DFT results

| Crystal | Space group | Functional | Remark | Result |
|---|---|---|---|---|
| LaBiS2I2 | Pmm2 | r2SCAN+D4 | - | density-of-states mass of the electrons 1.48 mₑ; electrons' least distance to the next band, among the states near their edge 0.94 eV; electron mass in the lightest direction 0.11 mₑ; electrons' distance to the next band at their edge 1.16 eV; density-of-states mass of the holes 1.53 mₑ; holes' least distance to the next band, among the states near their edge 0.15 eV |
| F16SiSn6 | C2/c, #15 | r2SCAN+rVV10 | without LO-TO splitting | highest zone-center phonon frequency 729 cm⁻¹ |